compound  system  theory  remark  result
amorphous In-Ga-Zn oxide (In:Ga:Zn = 2:3:1)  Ga atom (bonded to 4 O; 3.82 Å from the defect) at an O vacancy holding one H (charge -1; as H on metal; the missing O was bonded to 2 In and 1 Ga; nearest metals Ga at 1.8 Å, In at 2.2 Å, In at 2.2 Å, Ga at 3.4 Å and In at 3.5 Å)  r2SCAN  such values missed their lab check; a learned potential made the glass; it may ionize in a larger cell; metals trap two of the electrons, and in HSE06 such forms are almost never as stable as charge +1; includes a lasting rearrangement of the glass; the sign means little, as η is near 1  quadrupole interaction constant C_Q of the ⁷¹Ga nucleus -14.7 MHz; asymmetry parameter η of the electric field gradient tensor 0.93
reduced-density amorphous InGaZnO4 (ρ = 4.75 g cm⁻³)  Ga atom (bonded to 4 O; 3.69 Å from the defect) at an O vacancy (charge +2; the missing O was bonded to 1 In and 2 Ga; nearest metals In at 2.5 Å, Ga at 2.6 Å, Ga at 2.8 Å, Zn at 3.3 Å and Zn at 3.3 Å)  HSE06 on r²SCAN geometries  such values missed their lab check; a learned potential made the glass; the sign means little, as η is near 1  quadrupole interaction constant C_Q of the ⁷¹Ga nucleus 12.2 MHz
amorphous In-Ga-O with In:Ga = 1:1  Ga atom (bonded to 5 O; 2.86 Å from the defect) at interstitial H (charge -1; as H on metal; nearest metals In at 1.8 Å, Ga at 2.3 Å, Ga at 2.9 Å, In at 3.0 Å and Ga at 3.2 Å)  r2SCAN  such values missed their lab check; a learned potential made the glass; usually not the lowest form at this charge  quadrupole interaction constant C_Q of the ⁷¹Ga nucleus 11.4 MHz; asymmetry parameter η of the electric field gradient tensor 0.52
amorphous Ga-Zn-O with Ga:Zn = 1:5  Ga atom (bonded to 4 O; 3.94 Å from the defect) at an O vacancy holding one H (charge -1; as H on metal; the missing O was bonded to 4 Zn; nearest metals Zn at 1.4 Å, Zn at 1.6 Å, Zn at 1.8 Å, Zn at 2.2 Å and Zn at 3.6 Å)  r2SCAN  such values missed their lab check; a learned potential made the glass; metals trap two of the electrons, and in HSE06 such forms are almost never as stable as charge +1  quadrupole interaction constant C_Q of the ⁷¹Ga nucleus 24.7 MHz; asymmetry parameter η of the electric field gradient tensor 0.51
amorphous In-Ga-O with In:Ga = 3:1  Ga atom (bonded to 5 O; 3.84 Å from the defect) at an O vacancy (charge +2; the missing O was bonded to 3 In and 1 Ga; nearest metals Ga at 1.9 Å, In at 2.3 Å, In at 2.5 Å, In at 2.5 Å and In at 3.4 Å)  r2SCAN  such values missed their lab check; a learned potential made the glass; includes a lasting rearrangement of the glass  quadrupole interaction constant C_Q of the ⁷¹Ga nucleus 17.3 MHz; asymmetry parameter η of the electric field gradient tensor 0.61
amorphous In-Ga-Zn oxide (In:Ga:Zn = 1:3:2)  Ga atom (bonded to 4 O; 3.04 Å from the defect) at an O vacancy holding one H (charge +1; as H on metal; the missing O was bonded to 1 Ga and 3 Zn; nearest metals Ga at 1.7 Å, Zn at 2.1 Å, Zn at 2.1 Å, Zn at 2.3 Å and Ga at 3.0 Å)  HSE06 on r²SCAN geometries  such values missed their lab check; a learned potential made the glass  quadrupole interaction constant C_Q of the ⁷¹Ga nucleus 16.1 MHz
amorphous Ga-Zn-O with Ga:Zn = 1:1  Ga atom (bonded to 4 O; 3.57 Å from the defect) at an O vacancy holding one H (charge +1; as H on metal; the missing O was bonded to 2 Ga and 2 Zn; nearest metals Zn at 1.8 Å, Zn at 2.0 Å, Ga at 2.5 Å, Zn at 3.0 Å and Ga at 3.0 Å)  HSE06 on r²SCAN geometries  such values missed their lab check; a learned potential made the glass  quadrupole interaction constant C_Q of the ⁷¹Ga nucleus -13.9 MHz
amorphous In-Ga-O with In:Ga = 2:1  Ga atom (bonded to 5 O; 2.06 Å from the defect) at an O vacancy holding one H (charge +1; as H on metal; the missing O was bonded to 1 In and 2 Ga; nearest metals Ga at 2.1 Å, Ga at 2.5 Å, In at 3.1 Å, Ga at 3.2 Å and Ga at 3.6 Å)  LAK on r²SCAN geometries  such values missed their lab check; a learned potential made the glass; the sign means little, as η is near 1  quadrupole interaction constant C_Q of the ⁷¹Ga nucleus -9.7 MHz